Computed values

1. PbPtAs2 (R3m, No. 160), at p = 4 GPa: BLYP average DOS within approximately ±0.2 eV of the Fermi level 0.486 states/eV per atom, mean Fermi velocity ⟨v_F⟩ 5.456 10⁵ m/s
2. cubic perovskite barium titanium oxide, -2% [001] uniaxial strain: PBEsol+U (remark: doubtful) direction-averaged hole mass m_h (harmonic mean) 1.047 m0
3. Sr2RuNbO6 (C2/m), +0.8% biaxial strain in the (001) plane: RPBE total magnetic moment per atom 0.10 μB per atom
4. WMoTe4, sheet, -0.8% biaxial strain in its plane: PBE (remark: without LO-TO splitting) highest phonon wavenumber at q = 0 (without LO–TO splitting) 279 1/cm
5. TaNb (Cmmm, No. 65): SevenNet-l3i5 (machine-learned potential) mean atomic volume 18.3 Å^3/atom
6. Ga4AlP4As (Imm2, No. 44), biaxial ε_∥ = -1.6%, (001) plane: GFN1-xTB (tight binding) mean atomic volume 22.1 Å^3/atom
7. rutile NiF2 (P42/mnm), -0.8% uniaxial strain along [110]: PBEsol+U highest spin magnetic moment among all atomic sites 1.823 μB; vs observed: unstrained NiF2 (tetragonal, P42/mnm): ordered moment 2 μB (for Ni, 23 K)
8. SrSnS2 (Pmm2, No. 25): MACE-MPA-0 (machine-learned potential) (remark: without LO-TO splitting) highest phonon wavenumber at q = 0 (without LO–TO splitting) 203 1/cm
9. IrCoCuAl (F-43m): PBE total magnetic moment per atom 0.27 μB per atom
10. PbRuO3 (Pm-3m, No. 221), at p = 2.5 GPa: HSE06 computed E_g 0.00 eV
11. MnCoNi6 (Pmm2, No. 25): MACE-MPA-0 (machine-learned potential) (remark: without LO-TO splitting) highest phonon wavenumber at q = 0 (without LO–TO splitting) 270 1/cm
12. SnSiO4 (F-43m, No. 216): PBEsol ΔE_f -1.99 eV atom⁻¹
13. rock-salt yttrium monoarsenide: PBE (remark: doubtful) directionally averaged bare plasma frequency 2.302 eV, direction-averaged resistivity scaling figure of merit (ρ_0λ) 63.34 10⁻¹⁶ Ω m²
14. BaAl2HfO6 (R32, No. 155): HSE06@PBE computed minimum vertical band gap 5.058 eV
15. lead zirconium oxide (PbZrO3) (Amm2, No. 38), biaxial ε_∥ = -1%, (001) plane: vdW-DF computed minimum vertical band gap 3.088 eV
16. CoNiCu2 (Pmm2), +0.5% uniaxial strain along [001]: PBEsol total magnetic moment per atom 0.50 μB per atom
17. Ca4Sb2O (I4/mmm), on the lattice of Ca4As2O: HSE06 computed minimum vertical band gap 1.754 eV
18. Pt3NiAl4 (R3), +0.5% biaxial strain in the (0001) plane: LDA average DOS within approximately ±0.2 eV of the Fermi level 0.188 states/eV per atom, E_strain 0.715 meV atom⁻¹, avg. in-plane stress (+ = tension) 1.647 GPa
19. CuInAsCl (I212121, No. 24), biaxial ε_∥ = +1%, (100) plane: LDA (remark: doubtful) average DOS within approximately ±0.2 eV of the Fermi level 0.025 states/eV per atom
20. glaserite-type K3NaSe2O8 (P-3m1, No. 164): SevenNet-0+D3(BJ) (machine-learned potential) c44 15.46 GPa, polycrystalline Poisson's ratio ν (Hill average) 0.269, v_L (polycrystal) 4.336 km/s, v_t (polycrystal) 2.436 km/s, θ_D^el 319.2 K
21. Ge2BiSbTe5 (R3m, No. 160): r2SCAN+rVV10 mean atomic volume 31.1 Å^3/atom
22. Nb4CN3 (Cm, No. 8): SCAN (remark: doubtful: it includes the strain energy of another functional's geometry) ΔE relative to the Cmm2 configuration -1.591 meV atom⁻¹
23. PdAuSn2 (P-3m1, No. 164), uniaxial ε_[0001] = +1.5%, ε_⊥ = 0: revPBE computed E_g 0.00 eV
24. berlinite (aluminum orthophosphate) (P3121, No. 152), -1.5% [11-20] uniaxial strain: CHGNet 0.3.0 (machine-learned potential) E_strain 0.397 meV atom⁻¹, tension-positive uniaxial stress -0.662 GPa